Calculated properties

1. o-HfO2 (Pca2_1), strontium–hydrogen complex (Sr_Hf–H_i), charge 0, spin 1/2, about C1 symmetry, nucleus: Hf with 7 O at 2.02 to 2.24 Å, 3.1 Å from the atom with the most spin: HSE06 (remark: this charge is never the stable one; the electron may be partly the host's own; the isotropic part lacks core polarization) principal ¹⁷⁷Hf hyperfine value (smallest in size) -6.05 MHz, principal ¹⁷⁷Hf hyperfine value (middle in size) -6.16 MHz, principal ¹⁷⁷Hf hyperfine value (largest in size) -6.88 MHz